First-principles data

At the LDA on r2SCAN+rVV10 geometries level, a freestanding ZrO₂ membrane with (101) faces and 6 cation layers, derived from the tetragonal P42/nmc polymorph (indexed using lattice constants 3.6 × 3.6 × 5.2 Å, uncoated, 1 V_O and 2 Zr-site Dy per lateral cell of 45 Å², dopants confined to the outermost cation plane) (remark: the same calculation in r2SCAN+rVV10 missed its lab check; the doped film is only metastable with the dopants in the middle) shows a Dy dopant segregation energy referenced to the mid-film position, negative for favorable segregation of -0.422 eV per Dy.